Rb2La2CeS6 [C2/m]; HSE06; calculated band gap 2.5 eV
RuNb5Ta2 [Pbam, No. 55]; r²SCAN; volume 17 Å³/atom
Al2Pd4ZrLa [P-6m2, No. 187]; r²SCAN; quadrupole coupling size (Zr) 25.9 MHz; highest NQR line (Zr) 7.76 MHz; field gradient Vzz (Al) 3.54 ×10²¹ V/m²; field gradient's asymmetry (Al) 0.00; quadrupole coupling size (Al) 12.5 MHz; highest NQR line (Al) 3.76 MHz
Ni2CrO5B [Pbam, No. 55]; r2SCAN+U; energy above hull 0.0 meV/atom; density 5.17 g/cm³
C9H6BrClS [P2_1/c, No. 14]; r2SCAN+rVV10; band centre from the valence band top (filled shells, Br 4p) -2.07 eV; electrons per atom (filled shells, Cl 3p) 5.1; band centre from the valence band top (filled shells, Cl 3p) -3.39 eV
Sc5CP2 [Pbam, No. 55]; r²SCAN; elastic constant (C11) 119 GPa; elastic constant (C12) 67.5 GPa; elastic constant (C13) 70.7 GPa; elastic constant (C22) 219 GPa; elastic constant (C23) 63.4 GPa; elastic constant (C33) 208 GPa
Mg2LaSr [P4/mmm, No. 123]; r²SCAN; unscreened plasma energy of free electrons 1.89 eV; least unscreened plasma energy over polarisations 1.65 eV; lowest plasmon 9.82 eV; plasmonic quality −ε1/ε2 at 633 nm 0.20; sunlight absorbed by an opaque piece 41 %; daylight through a 10 nm film 36 %
Sn2AlPd6 [P-62m, No. 189]; r²SCAN; electrons per atom (filled shells, Pd 4d) 9.4; band centre from the Fermi level (filled shells, Pd 4d) -3.00 eV; electrons per atom (filled shells, Al 3p) 2.0; band centre from the Fermi level (filled shells, Al 3p) -3.77 eV; electrons per atom (filled shells, Sn 5s) 1.3; band centre from the Fermi level (filled shells, Sn 5s) -8.02 eV